{"formula": "amorphous In-Zn oxide (In:Zn = 1:5)", "case": "Zn atom (bonded to 4 O; 3.36 Å from the defect) at interstitial H (charge -1; as H on metal; nearest metals Zn at 1.7 Å, In at 1.9 Å, Zn at 2.7 Å, Zn at 2.8 Å and Zn at 3.0 Å)", "xc": "HSE06 on r²SCAN geometries", "remark": "such values missed their lab check; a learned potential made the glass; usually not the lowest form at this charge; includes a lasting rearrangement of the glass", "⁶⁷Zn C_Q [MHz]": -16.0}
{"formula": "gallium zinc oxide (amorphous, 1 Ga per 5 Zn)", "case": "Zn atom (neighbours O at 1.86, 1.95, 1.96 and 2.10 Å; nearest metal Zn at 2.62 Å; 2.49 Å from the defect) at interstitial H (charge +1; as a hydroxyl; nearest metals Zn at 2.4 Å, Zn at 2.5 Å, Zn at 2.6 Å, Zn at 2.8 Å and Zn at 2.8 Å)", "xc": "r2SCAN", "remark": "such values missed their lab check; a learned potential made the glass", "⁶⁷Zn C_Q [MHz]": 25.7, "electric field gradient asymmetry parameter": 0.52}
{"formula": "gallium zinc oxide (amorphous, 1 Ga per 2 Zn)", "case": "Zn atom (bonded to 4 O at 1.90 to 2.06 Å), melt-quench model no. 5, without defects", "xc": "HSE06 on r²SCAN geometries", "remark": "such values missed their lab check; a learned potential made the glass", "⁶⁷Zn C_Q [MHz]": 17.7}
{"formula": "amorphous In-Zn oxide (In:Zn = 1:2)", "case": "Zn atom (bonded to 4 O; 3.45 Å from the defect) at an O vacancy with one H 2.9 Å away (charge -1; as H on metal; the missing O was bonded to 1 In and 3 Zn; the metals nearest to the vacant site are Zn at 1.5 Å, Zn at 1.6 Å, Zn at 1.9 Å, In at 2.7 Å and In at 2.9 Å)", "xc": "r2SCAN", "remark": "such values missed their lab check; a learned potential made the glass; metals trap two of the electrons, and in HSE06 such forms are almost never as stable as charge +1", "⁶⁷Zn C_Q [MHz]": -11.1, "electric field gradient asymmetry parameter": 0.44}
{"formula": "gallium zinc oxide (amorphous, 1 Ga per 1 Zn)", "case": "Zn atom (bonded to 4 O; 2.36 Å from the defect) at interstitial H (charge -1; as a hydroxyl; nearest metals Zn at 2.2 Å, Zn at 2.4 Å, Ga at 2.5 Å, Ga at 3.0 Å and Ga at 3.0 Å)", "xc": "HSE06 on r²SCAN geometries", "remark": "such values missed their lab check; a learned potential made the glass; metals trap two of the electrons; includes a lasting rearrangement of the glass", "⁶⁷Zn C_Q [MHz]": 14.0}